Simulation summary

Q: What does r2SCAN give for BaHgSi in P6₃/mmc, #194?
A: The bulk modulus is 46 GPa.

Task: estimate the PBEsol result for SnPb6Si in Amm2.
Answer: volume 27.9 Å³/atom

Q: What does PBEsol give for LaAg₂AlPb in I4mm, #107 (I4mm configuration, 100% heteroatomic pairs) (remark: doubtful)?
A: The energy relative to the P4/mmm order is -24.06 meV/atom.

Task: estimate the LDA result for rock-salt PbTe in Fm-3m (+3.6% shear strain between [110] and [001]).
Answer: energy relative to the unstrained cell 2.085 meV/atom and shear stress 0.575 GPa

Task: estimate the r²SCAN+D3(BJ) result for AgTeO₃ in C2/m, #12.
Answer: mean distance from the Te site to its 3 nearest neighbours 1.883 Å

Task: estimate the r²SCAN+D3(BJ) result for AgIrS2 in P-3m1.
Answer: formation energy -0.35 eV/atom

Q: What does r2SCAN give for UPt₄B in P6/mmm, #191?
A: The volume is 16.3 Å³/atom.

Q: What does HSE06 give for wurtzite gallium arsenide (biaxially strained by +3% in the (112̄0) plane)?
A: The calculated band gap is 0.70 eV.
As measured, unstrained GaAs (F-43m) has a band gap of 1.42 eV (300 K, bulk).

Task: estimate the r2SCAN result for MnFePd3Ni3 in C2/m.
Answer: density of states within about 0.2 eV of the Fermi level 0.564 states/eV per atom, spin polarisation near the Fermi level -52.89 %, shear modulus (Hill average) 87.39 GPa, Young's modulus (Hill average) 226.3 GPa, largest spin moment on one atom 3.971 μB and Poisson's ratio (Hill average) 0.295

Task: estimate the HSE06+D3 result for C4H4Cl2 in P-1 (at 1.5 GPa).
Answer: calculated band gap 3.43 eV

Task: estimate the AM05 result for ordered BaMg₂Zn₀.₅Cd₀.₅Au in P4mm, #99 (remark: doubtful).
Answer: density of states within about 0.4 eV of the Fermi level 0.582 states/eV per atom

Q: What does r²SCAN+rVV10 give for Hf₂SnS₆ in P3̄m1, #164?
A: The formation energy is -1.45 eV/atom.

Task: estimate the MACE-MPA-0 (machine-learned potential) result for ZrPtGe₂ in P4/nmm, #129 (under an applied pressure of 8 GPa).
Answer: volume 16.8 Å³/atom

Task: estimate the r2SCAN result for Cs2Na2HfS4 in C222.
Answer: electron effective mass 0.53 m_e

Task: estimate the PBEsol result for B2 ZnY in Pm-3m.
Answer: bulk modulus 67 GPa
Measurements on it find a bulk modulus of 62 GPa.

Task: estimate the BEEF-vdW result for BaMg2LaMn in P4/mmm.
Answer: formation energy 0.17 eV/atom